First-principles data

Crystal	Symmetry	Case	Method	Remark	Result	measured
C<sub>10</sub>H<sub>10</sub>I<sub>2</sub>CdN<sub>6</sub>O<sub>2</sub>	P-1, No. 2	-	rVV10	-	wavenumber of the lowest-lying optical phonon at the Brillouin zone centre (negative if imaginary) 11.66 cm^-1	-
CaMgHg<sub>2</sub>Zn<sub>3</sub>S<sub>7</sub>	Cm, No. 8	at 0.5 GPa	LDA	-	theoretical E<sub>gap</sub> 1.31 eV	-
Cu3Ni	P63/mmc	on the lattice of Cu3Al	LDA	-	theoretical E<sub>gap</sub> 0.00 eV	unstrained Cu0.75Ni0.25 (alloy, Fm-3m): band gap = 0 eV (metallic, no gap)
Ba3Sr3Pb2SbGe3	C2	-	GAM	-	density of states within about 0.4 eV of the Fermi energy 0.672 states/eV per atom	-
Pb<sub>5</sub>H<sub>10</sub>N<sub>2</sub>Te<sub>2</sub>	C2/c, No. 15	at 6 GPa	rVV10	-	average volume per atom 15.3 Å^3/atom	-
Co-Sn-Pd-Ni compound Co<sub>3</sub>Sn<sub>2</sub>Pd<sub>2</sub>Ni	P-4m2, No. 115	-	MACE-MPA-0 (machine-learned potential)	doubtful: it relaxed to a cell whose proportions differ from the given one's by over 8%	average volume per atom 14.4 Å^3/atom	-
A15 Nb<sub>3</sub>Si	Pm-3n, No. 223	-1.5% biaxial strain in the (001) plane	r2SCAN	-	mass per unit volume 7.819 g cm⁻³; average nearest-neighbor distance 2.575 Å; distance from niobium to the closest atom in its first coordination shell 2.448 Å; longest Nb–X distance (X = first-shell neighbor) 3.162 Å; out-of-plane strain ε<sub>⊥</sub> for the (001) orientation 1.546 %	unstrained Nb3Si (Ni3P type): density = 7.3 g/cm³
titanium vanadium nitride (Ti<sub>3</sub>VN<sub>2</sub>)	Imma, No. 74	-	SevenNet-l3i5 (machine-learned potential)	-	ΔE<sub>f</sub> -1.26 eV/atom	-